DFT results

When a Bi_Sb center (next to 3 Cr and 3 Fe) in CrFe3Sb4 (P-3m1) (1 in 16) is calculated with TM, the near-Fermi-level density of states (DOS, window half-width ≈ 0.4 eV) is 0.831 states/eV per atom, the spin polarisation of the electronic states near the Fermi level is -24.32 %, the cell spin magnetic moment is 35.02 μ_B and the maximum atom-resolved spin moment is 3.057 μ_B.
When a neutral V_Mg center (site 5 of 7) in Mg14GaSn (Amm2) (32-atom cell) is calculated with PBEsol, the near-Fermi-level density of states (DOS, window half-width ≈ 0.4 eV) is 0.389 states/eV per atom.